Calculations on the junction between Ba0.5Sr0.5Zr0.5Sn0.5O3 and Ba0.5Pb0.5Zr0.5Hf0.5O3, coherently strained to (001)-oriented Ba0.5Pb0.5Zr0.5Hf0.5O3 with a dielectric-dependent hybrid+SOC (remark: this method failed a lab check: barrier for electrons) yield a ΔEc (second layer relative to the first layer) of -1.148 eV.

Calculations on hexagonal MoTe2(0001) deposited on rhombohedral NaBiO3(0001) with r²SCAN+rVV10 yield a work of separation (WoS) of 0.27 J/m², a shortest nearest-neighbor distance across the interface of 3.04 angstrom and an interface dipole potential step ΔV of 0.48 eV.

Calculations on a film of K(110) on TaN-ended TaN(11−21) (ε-TaN structure) with r²SCAN+rVV10 yield an interfacial cleavage energy of 0.87 J/m², a metal–substrate work of adhesion Wa (not exceeding 2σ_metal) of 0.26 J/m², a Young–Dupré contact angle of 0 ° and an interface distance d_int of 2.36 angstrom.

With r²SCAN+rVV10, we obtain for rhombohedral ZnPdF6(0001) deposited on trigonal MgBr2(0001) a work of separation (WoS) of 0.21 J/m², a shortest nearest-neighbor distance across the interface of 3.09 angstrom and an interface dipole potential step ΔV of 0.58 eV.

With r²SCAN+rVV10 with HSE06 band edges, we obtain for fluorite-type NiSi2(110) on monoclinic Y2SiO5(20-1) (remark: this method failed a lab check: a barrier's change between two metals on one substrate) an electron barrier height of 2.29 eV and a hole barrier height of 4.27 eV.

With r²SCAN+rVV10 with HSE06 band edges, we obtain for a cubic ScF3(110)/orthorhombic Bi2TeO5(100) junction a ΔEv (film relative to the substrate) of -3.48 eV and a ΔEc (film relative to the substrate) of 2.23 eV.

Calculations on a film of Rh(111) on Y2SiO5(−111) (X2 oxyorthosilicate type) with r²SCAN+rVV10 with HSE06 band edges yield an electron barrier height of 3.19 eV.

With r²SCAN+rVV10 with HSE06 band edges, we obtain for a rhombohedral CdCl2(0001)/rock-salt CdO(100) junction a ΔEv (film relative to the substrate) of -3.46 eV and a ΔEc (film relative to the substrate) of 0.52 eV.

Calculations on tetragonal WB(001) on cubic RuSi(100) with r²SCAN+rVV10 with HSE06 band edges (remark: this method failed a lab check: a barrier's change between two metals on one substrate) yield an electron barrier height of 0.42 eV and a hole barrier height of 0.28 eV.

With r²SCAN+rVV10 with HSE06 band edges, we obtain for cubic Laves phase PrPt2(100) on rhombohedral KPrS2(10-14) (remark: this method failed a lab check: a barrier's change between two metals on one substrate; 4f levels left out) an electron barrier height of 0.61 eV and a hole barrier height of 2.47 eV.

Calculations on a rock-salt NiO(100)/cubic CaSe(100) junction with r²SCAN+rVV10 with HSE06 band edges yield a ΔEv (film relative to the substrate) of -1.33 eV and a ΔEc (film relative to the substrate) of 0.45 eV.

Calculations on hexagonal CdS(11-20) deposited on rock-salt HoN(100) with r²SCAN+rVV10 yield a work of separation (WoS) of 0.75 J/m², a shortest nearest-neighbor distance across the interface of 2.45 angstrom and an interface dipole potential step ΔV of 1.71 eV.

Calculations on a cubic AlAs(110)/cubic Si(110) junction with r²SCAN+rVV10 with HSE06 band edges yield a ΔEv (film relative to the substrate) of -0.55 eV and a ΔEc (film relative to the substrate) of 0.31 eV.

With r2SCAN, we obtain for LaPd5 deposited on O-terminated diamond(001) an interfacial energy of -2.14 J/m².

Calculations on Be incorporated on Ge or Si sites at the boundary between the Ge layer and the underlying Si(111) (areal density 1.95 × 10¹⁴ cm⁻²) with r2SCAN yield a site energy when replacing a host atom in the second germanium atomic layer, with the main interface site taken as zero of 0.00 eV and an energy on the substitutional site in the interior of Ge relative to the main interface site of -0.19 eV.

With HSE06 with r²SCAN's spin-orbit shift, we obtain for ZrNBr on MoSi2N4 a theoretical band gap Eg of the bottom layer of 2.396 eV and a theoretical band gap Eg of the top layer of 2.579 eV.

With HSE06+SOC, we obtain for the junction between Ge and Zn0.6875Mg0.3125S0.625Te0.375, coherently strained to (110)-oriented Ge (remark: this method failed a lab check: barrier for electrons) a ΔEc (second layer relative to the first layer) of 0.195 eV.

With dielectric-dependent PBE0, we obtain for a 1L WS2 channel with an a-Ge0.6Al0.4O1.1N0.47 dielectric (remark: a learned potential made the glass; this method failed its lab check) a theoretical electronic band gap of the insulating layer of 5.122 eV.

Calculations on CuAl2-type FeSn2(100) deposited on rhombohedral RbTbSe2(10-11) with r²SCAN+rVV10 yield a shortest nearest-neighbor distance across the interface of 2.44 angstrom and an interface dipole potential step ΔV of 1.40 eV.

With r²SCAN with HSE06 band edges, we obtain for PdSi deposited on β-Ga2O3(001) (remark: this method failed its lab check) an electron barrier height of 0.49 eV and a hole barrier height of 3.69 eV.

Calculations on two-layer Mg2Al2Te5 with r²SCAN+rVV10 (remark: this method failed a lab check: work of separation) yield a reversible work of separation per unit interface area of 0.229 J/m².

Calculations on Rh2Sn on Ga2AsSb(001) with r2SCAN yield an interfacial energy of 0.07 J/m².

With r²SCAN+rVV10 with HSE06 band edges, we obtain for tetragonal CrO2(100) on TiO2(100) [P42/mnm] (remark: this method failed a lab check: a barrier's change between two metals on one substrate) an electron barrier height of 2.26 eV and a hole barrier height of 1.11 eV.

With r²SCAN+rVV10, we obtain for hexagonal Hf(0001) deposited on tetragonal CoPt(101) a work of separation (WoS) of 5.15 J/m², a shortest nearest-neighbor distance across the interface of 2.55 angstrom and a ΔΦ (film relative to the substrate) of -0.37 eV.